First-principles data

## ZnCoSi2O6 [C2/c], neutral missing O atom (VO)
r²SCAN+U results
M_tot(with vacancy) − M_tot(pristine): 0.00 μ_B

## Zr6ON5 [P63/mcm], neutral missing N atom (VN)
DFT (r2SCAN) results
M_tot(with vacancy) − M_tot(pristine): 0.00 μ_B

## ErIrGa [Pnma], neutral Ga vacancy
DFT (r2SCAN) results
remark: 4f moments left out
M_tot(with vacancy) − M_tot(pristine): 0.00 μ_B

## NiGe(BO3)2 [R-3], neutral missing O atom (VO)
r²SCAN+U results
M_tot(with vacancy) − M_tot(pristine): 0.00 μ_B